Task: estimate the r2SCAN result for NaScGe2O6 (C2/c).
Answer: particle elongation (Gibbs–Wulff construction) 1.201, particle flatness (Wulff model) 1.11, relative area of the most exposed facet family in the Wulff construction 52 %, weighted surface energy of the Wulff shape 0.95 J m-2, formation energy at a particle size of 5 nm -2.325 eV per atom and Wulff crystal sphericity 0.87

Q: What does r2SCAN give for orthorhombic GaMn<sub>3</sub>V<sub>2</sub> (No. 65)?
A: The minimum site-exchange energy of two unlike atoms is -0.12 eV.